First-principles data

When lead-site thallium (site 2 of 2) in monoclinic Pb2Cd2RbCs3 (Pm) (1/8 substitution) is calculated with r2SCAN+rVV10, the substitutional energy is 0.79 eV.

When a neutral aluminum-on-scandium antisite defect in tetragonal AlPt6Sc (P4/mmm) (32-atom supercell, elemental reference states) is calculated with MACE-MPA-0 (machine-learned potential), the formation energy is 1.48 eV.

When monoclinic Sn2GeTe4 (C2/m) is calculated with optPBE-vdW, the DOS within ~0.4 eV of E_F is 0.468 states/eV per atom.

When rhombohedral In4CuPt2 (11-20) (R-3m) (d_slab = 8.6 Å) is calculated with r2SCAN, the DOS within ~0.2 eV of E_F is 0.417 states/eV per atom.

We ran HSEsol on orthorhombic Sb2OS2 (110) (Cmc21) (d_slab = 14.8 Å) and found that its CBM depth below vacuum is 3.90 eV.

We ran GAM on a sheet of Nb2CSe2 (P-3m1) (2 layers) and found that its E_vac − E_F is 4.85 eV.

When tetragonal Ga2Cs4H8ClF (I4/mmm) is calculated with vdW-DF3-opt1, the atomic volume is 22.5 Å³ per atom.

We ran AM05 on tetragonal SnZnSb2 (I-42d) and found that its calculated E_LUMO − E_HOMO is 0.101 eV.